{"compound": "ZB gallium monoarsenide", "system": "(Si_As–V_As) defect complex, charge +1, spin 1/2, about Cs symmetry, nucleus: As with 4 Ga at 2.45 to 2.48 Å, 2.46 Å from the atom with the most spin, mean of 2 alike", "method": "HSE06", "remark": "this charge is never the stable one", "⁷⁵As nuclear quadrupole coupling constant [MHz]": 26.9, "EFG asymmetry parameter η": 0.32, "net spin within the atom's Voronoi cell [electrons]": 0.040, "PAW-sphere s spin population of the atom [electrons]": 0.002, "local p-channel spin population (PAW-sphere projection) [electrons]": 0.017, "d-orbital spin population in the atom's PAW sphere [electrons]": 0.001}